Si, Te_Si-Te_Si complex, charge +1, spin 1/2, about C3v symmetry, nucleus: Si with 4 Si at 2.35 to 2.36 Å, 5.73 Å from the atom with the most spin, mean of 6 alike; r2SCAN on HSE06 geometries (remark: probably depends on the cell's size; the isotropic part lacks core polarization); isotropic part of the ²⁹Si hyperfine tensor: -17.0 MHz; silicon-29 dipolar hyperfine coupling constant (A∥ − A_iso)/2: -0.35 MHz
4H-SiC, Os_Si defect, 4H polytype, charge +2, spin 1, on the quasi-cubic site of Si, about C3v symmetry, nucleus: Si with 4 C at 1.86 to 1.94 Å, 3.11 Å from the atom with the most spin, mean of 3 alike; DD-PBE0 on HSE06 geometries (remark: the isotropic part lacks core polarization); isotropic part of the ²⁹Si hyperfine tensor: -20.1 MHz; silicon-29 dipolar hyperfine coupling constant (A∥ − A_iso)/2: -2.98 MHz